formula  functional  d(N–C) at the transition state for the bond being cleaved [angstrom]  imaginary frequency of the transition state (magnitude, rigid slab) [cm⁻¹]  Q_ads^TS (Bader, net) [e]  ΔZPE‡ (forward) [eV]
reaction CH2NC* → CH2* + CN* on Al/Cu-terminated η2-CuAl(001) (axes b < c < a)  rev-vdW-DF2  2.19  320  -1.77  -0.13